{"compound": "WMoS2Se2", "space_group": "P3m1", "method": "PET-OMat-S+D3(BJ) (machine-learned potential)", "cell volume per atom [Å³/atom]": 18.6}